Computed values

When CdAlAsTe [Pmn21] is calculated with r2SCAN, the net spin moment is 0.0 μB per atom.